According to r2SCAN+SOC, F incorporated on the N sublattice (FN) in delta′-Ti$_{2}$N (1 in 10) (remark: doubtful: it includes the strain energy of another functional's geometry) has a substitution energy of 1.08 eV. At the rev-vdW-DF2 level, a film, in (100) orientation, of Hf$_{2}$Co$_{2}$In (about 7 Å thick (on the ordered crystal's own axes), with Ir for the outermost Co) shows a work function of 4.17 eV.